Compound  Space group  System  Theory  Fermi-referenced E_B [eV]
LaIr4B4  P42/n  B 1s core level  HSE06  188.65